Simulation summary

Task: estimate the DD-PBE0 on HSE06 geometries result for a nearest-neighbor Zr_{Al}–Hᵢ pair in AlN (charge +1, spin 1/2, about Cs symmetry, nucleus: N with 3 Al at 1.90 to 1.92 Å and 1 Zr at 2.09 Å, 2.19 Å from the atom with the most spin) (remark: this charge is never the stable one).
Answer: isotropic hyperfine parameter A_iso of ¹⁴N 6.56 MHz, ¹⁴N dipolar HFCC A_dip (A∥ = A_iso + 2A_dip) 2.99 MHz, ¹⁴N nuclear quadrupole coupling constant -0.79 MHz and net spin within the atom's Voronoi cell 0.051 electrons

Q: What does DFT-HSE06 give for a nearest-neighbor Be_{B}–C_{N} pair in hexagonal BN (at the measured lattice, charge +1, spin 1/2, about Cs symmetry, nucleus: N with 3 B at 1.44 to 1.45 Å, 2.48 Å from the atom with the most spin, mean of 2 alike)?
A: The isotropic hyperfine parameter A_iso of ¹⁴N is 3.61 MHz, the ¹⁴N dipolar HFCC A_dip (A∥ = A_iso + 2A_dip) is 1.57 MHz, the ¹⁴N nuclear quadrupole coupling constant is -0.20 MHz, the asymmetry parameter η is 0.85, the net spin within the atom's Voronoi cell is 0.026 electrons and the local s-channel spin population (PAW-sphere projection) is 0.002 electrons.